Calculated properties

Task: estimate the DFT (PBE) result for BaSrH3NSe6 (P-62c) (remark: doubtful: the cell and its end members may not have kept one structure).
Answer: mixing energy relative to Ba2H3NSe6 and Sr2H3NSe6 in the P-62m structure 4.969 meV per atom